Computed values

Compound, Case, Method, Remark, Result
Ti substituting for Ru at the coincidence interface of RuAl(110) with O-terminated α-quartz SiO2(0001), "one solute atom per 1.26 nm², matched at 10:6 surface cells, rotated by 0°, SiO2 strained by 1.1% and -1%", r2SCAN, "not checked against measurements; an idealized interface, with no sites tried inside the SiO2; the partner has distorted; may not be fully relaxed; the host has moments that may be an artifact; the interface was relaxed in a higher electronic state", "solute binding energy at the most stable site relative to a substitutional site in bulk RuAl, negative if bound -2.35 eV"
Ni-for-Al substitution at the CSL interface of RuAl(110) and 3C-SiC(111) (Si-terminated), "A = 1.64 nm² per solute, coincidence lattice of 13:20 surface meshes, azimuthal rotation 16.1°, SiC strained by 0.8% and -1.3%", r2SCAN, "not checked against measurements; an idealized interface, with no sites tried inside the SiC", "solute binding energy at the most stable site relative to a substitutional site in bulk RuAl, negative if bound -0.81 eV"
Ni substituting for Ru at the Σ9 (221)[1-10] symmetric tilt grain boundary in CsCl-type RuAl, "substituting for Ru 1.3 Å from the boundary plane, one solute atom per 0.80 nm²", r2SCAN, not checked against measurements, segregation energy from substitutional solution in the RuAl bulk (negative when the solute is bound) 0.07 eV